Calculations on the point defect Brᵢ in barium niobium oxide Ba₂Nb₅O₉ [P4/mmm, no. 123] with r2SCAN (remark: with one O atom pushed out of its site, with the framework broken) yield a binding energy of a single interstitial Br atom of -2.72 eV.